Calculated properties

Cs2AuAsI6 [P4/mmm] by DFT (LDA) (remark: doubtful: it includes the strain energy of another functional's geometry) -> E_f -1.0 eV/atom